When amorphous 64.9La2O3-19.8HfO2-9Ta2O5-6.3Y2O3 (mol%) is calculated with r2SCAN+rVV10 (remark: a learned potential made the glass), the volumetric mass density is 6.787 g/cc, the modulus of elasticity is 90.8 GPa, the mean cation coordination number is 6.54, the bond length averaged over all bonds is 2.382 angstrom and the energy of formation ΔEf is -3.67 eV atom⁻¹. We ran a learned potential on amorphous Ge24Sb22Si6Te48 and found that its volumetric mass density is 5.443 g/cc, its number density (ρN) is 30.59 atoms/nm³ and its average coordination is 3.057. When amorphous Ni53Zr34B13 is calculated with r2SCAN (remark: a learned potential made the glass), the volumetric mass density is 7.574 g/cc, the mean coordination number ⟨r⟩ is 11.5, the bond length averaged over all bonds is 2.666 angstrom and the energy of formation ΔEf is -0.350 eV atom⁻¹. We ran r2SCAN on amorphous Fe60P22B18 (remark: a learned potential made the glass) and found that its volumetric mass density is 6.514 g/cc, its mean coordination number ⟨r⟩ is 10.8, its bond length averaged over all bonds is 2.425 angstrom and its energy of formation ΔEf is -0.0823 eV atom⁻¹. We ran r2SCAN+rVV10 on amorphous 69.3SnO2-16.3Ga2O3-14.4In2O3 (mol%) (remark: a learned potential made the glass) and found that its volumetric mass density is 6.358 g/cc, its modulus of elasticity is 122 GPa, its mean cation coordination number is 5.58, its bond length averaged over all bonds is 2.053 angstrom and its energy of formation ΔEf is -1.81 eV atom⁻¹. We ran r2SCAN+rVV10 on amorphous 89HfO2-11ZrO2 (mol%) (remark: a learned potential made the glass) and found that its volumetric mass density is 9.023 g/cc, its modulus of elasticity is 149 GPa, its mean cation coordination number is 6.46, its bond length averaged over all bonds is 2.111 angstrom and its energy of formation ΔEf is -3.71 eV atom⁻¹. We ran r2SCAN+rVV10 on amorphous Sb32Si13Te55 (remark: a learned potential made the glass) and found that its volumetric mass density is 5.291 g/cc, its modulus of elasticity is 18.8 GPa, its mean coordination number ⟨r⟩ is 2.69, its bond length averaged over all bonds is 2.757 angstrom and its energy of formation ΔEf is 0.0192 eV atom⁻¹. When amorphous Fe50B25Co13Zr12 is calculated with r2SCAN (remark: a learned potential made the glass), the volumetric mass density is 7.246 g/cc, the mean coordination number ⟨r⟩ is 11.8, the bond length averaged over all bonds is 2.513 angstrom and the energy of formation ΔEf is -0.0823 eV atom⁻¹. When amorphous 75.1HfO2-15.6Ta2O5-9.2ZrO2 (mol%) is calculated with r2SCAN+rVV10 (remark: a learned potential made the glass), the volumetric mass density is 8.859 g/cc, the modulus of elasticity is 129 GPa, the mean cation coordination number is 6.36, the bond length averaged over all bonds is 2.080 angstrom and the energy of formation ΔEf is -3.52 eV atom⁻¹. When amorphous Ge18As9Te59.9Se13.1 is calculated with a learned potential, the volumetric mass density is 5.132 g/cc, the number density (ρN) is 29.00 atoms/nm³ and the average coordination is 2.558. When amorphous Mo65Ni35 is calculated with r2SCAN (remark: a learned potential made the glass), the volumetric mass density is 9.803 g/cc, the mean coordination number ⟨r⟩ is 12.5, the bond length averaged over all bonds is 2.725 angstrom and the energy of formation ΔEf is 0.204 eV atom⁻¹. We ran r2SCAN+rVV10 on amorphous Hf0.61Si0.24Zr0.15O1.381N0.413 (remark: a learned potential made the glass) and found that its volumetric mass density is 7.446 g/cc, its modulus of elasticity is 133 GPa, its mean cation coordination number is 5.62, its bond length averaged over all bonds is 2.050 angstrom and its energy of formation ΔEf is -3.02 eV atom⁻¹. We ran r2SCAN+rVV10 on amorphous 61.3In2O3-38.7SnO2 (mol%) (remark: a learned potential made the glass) and found that its volumetric mass density is 6.779 g/cc, its modulus of elasticity is 106 GPa, its mean cation coordination number is 5.66, its bond length averaged over all bonds is 2.135 angstrom and its energy of formation ΔEf is -1.77 eV atom⁻¹. When amorphous Mo73Si27 is calculated with r2SCAN (remark: a learned potential made the glass), the volumetric mass density is 8.562 g/cc, the mean coordination number ⟨r⟩ is 12.5, the bond length averaged over all bonds is 2.806 angstrom and the energy of formation ΔEf is -0.0442 eV atom⁻¹. When amorphous Al71Si15B14 oxide is calculated with r2SCAN+rVV10 (remark: a learned potential made the glass), the volumetric mass density is 2.907 g/cc, the modulus of elasticity is 133 GPa, the mean cation coordination number is 4.33, the bond length averaged over all bonds is 1.746 angstrom and the energy of formation ΔEf is -3.07 eV atom⁻¹. We ran r2SCAN on amorphous Ta60Ir40 (remark: a learned potential made the glass) and found that its volumetric mass density is 18.13 g/cc, its mean coordination number ⟨r⟩ is 12.4, its bond length averaged over all bonds is 2.900 angstrom and its energy of formation ΔEf is -0.386 eV atom⁻¹.